Computed values

NbZnMgLaN4 in I-4, #82; r2SCAN with independent particles and HSE06's gap; Abbe number: 15.7; spread of the onset of absorption between polarisations: 0.24 eV; electronic permittivity by independent particles: 6.64; limiting solar efficiency of a film 500 nm thick: 0.6 %; absorption coefficient at 589 nm: 0.00 per μm
Zr5Ba11Sb6O33 in R3m, #160; r2SCAN with independent particles and HSE06's gap; Abbe number: 13.5; spread of the onset of absorption between polarisations: 0.01 eV; electronic permittivity by independent particles: 4.61; limiting solar efficiency of a film 500 nm thick: 3.1 %; absorption coefficient at 589 nm: 0.00 per μm
Hf8O15 in P1, #1; r2SCAN with independent particles and G0W0's gap; Abbe number: 17.6; spread of the onset of absorption between polarisations: 0.27 eV; electronic permittivity by independent particles: 4.69; limiting solar efficiency of a film 500 nm thick: 4.2 %; absorption coefficient at 230 nm: 9.28 per μm
Ba2Pb2ZrO6 in R-3; r2SCAN with independent particles and HSE06's gap; Abbe number: 17.3; spread of the onset of absorption between polarisations: 0.09 eV; electronic permittivity by independent particles: 4.06; limiting solar efficiency of a film 500 nm thick: 0.9 %; absorption coefficient at 589 nm: 0.00 per μm
Ti3HfPb4O12 in I4mm, #107; r2SCAN with independent particles and HSE06's gap; Abbe number: 23.6; spread of the onset of absorption between polarisations: 0.32 eV; electronic permittivity by independent particles: 5.31; limiting solar efficiency of a film 500 nm thick: 0.2 %; absorption coefficient at 589 nm: 0.00 per μm
MoLaO3 in Pnma, #62; r2SCAN+U with independent particles and r2SCAN+U's gap; Abbe number: 16.3; spread of the onset of absorption between polarisations: 0.10 eV; electronic permittivity by independent particles: 5.27; absorption coefficient at 589 nm: 0.00 per μm; limiting solar efficiency of a film 30 nm thick: 0.9 %
Mg2AsI6Br in P-1, #2; r2SCAN with independent particles and HSE06's gap; Abbe number: 8.4; spread of the onset of absorption between polarisations: 0.17 eV; electronic permittivity by independent particles: 4.88; limiting solar efficiency of a film 500 nm thick: 2.1 %; absorption coefficient at 589 nm: 0.00 per μm
DySBr in Pmmn; r2SCAN+rVV10 with independent particles and HSE06's gap; Abbe number: 18.2; spread of the onset of absorption between polarisations: 0.18 eV; electronic permittivity by independent particles: 4.50; limiting solar efficiency of a film 500 nm thick: 0.0 %; absorption coefficient at 589 nm: 0.00 per μm
Mo2O5Cl2 in Cmc21, #36; r2SCAN with independent particles and HSE06's gap; Abbe number: 11.5; spread of the onset of absorption between polarisations: 0.21 eV; electronic permittivity by independent particles: 4.82; limiting solar efficiency of a film 500 nm thick: 1.9 %; absorption coefficient at 589 nm: 0.00 per μm
WAlO4 in C2/m, #12; r2SCAN with independent particles and G0W0's gap; Abbe number: 18.1; electronic permittivity by independent particles: 5.11; limiting solar efficiency of a film 500 nm thick: 5.2 %; absorption coefficient at 589 nm: 0.00 per μm
TcLaO5 in P4/nmm, #129; r2SCAN with independent particles and HSE06's gap; Abbe number: 9.9; spread of the onset of absorption between polarisations: 0.05 eV; electronic permittivity by independent particles: 4.33; limiting solar efficiency of a film 500 nm thick: 2.7 %; absorption coefficient at 589 nm: 0.00 per μm
ZrBa2TeO6 in Fm-3m, #225; r2SCAN with independent particles and HSE06's gap; Abbe number: 12.9; spread of the onset of absorption between polarisations: 0.00 eV; electronic permittivity by independent particles: 5.16; limiting solar efficiency of a film 500 nm thick: 3.0 %; absorption coefficient at 589 nm: 0.00 per μm
rock-salt MgSe in Fm-3m; r2SCAN with independent particles and HSE06's gap; Abbe number: 16.4; spread of the onset of absorption between polarisations: 0.00 eV; electronic permittivity by independent particles: 5.90; limiting solar efficiency of a film 500 nm thick: 0.7 %; absorption coefficient at 589 nm: 0.00 per μm; vs expt.: electronic permittivity = 5.9 (rock salt)
calcium metagermanate garnet; r2SCAN with independent particles and HSE06's gap; Abbe number: 48.2; spread of the onset of absorption between polarisations: 0.06 eV; electronic permittivity by independent particles: 3.24; absorption coefficient at 589 nm: 0.00 per μm
Ti3O3N2 in Cmcm, #63; r2SCAN with independent particles and G0W0's gap; Abbe number: 11.4; spread of the onset of absorption between polarisations: 0.57 eV; electronic permittivity by independent particles: 6.77; limiting solar efficiency of a film 500 nm thick: 4.7 %; absorption coefficient at 589 nm: 0.00 per μm
orthorhombic CaHfO3 in Pnma; r2SCAN with independent particles and HSE06's gap; Abbe number: 45.2; spread of the onset of absorption between polarisations: 0.12 eV; electronic permittivity by independent particles: 3.82; absorption coefficient at 589 nm: 0.00 per μm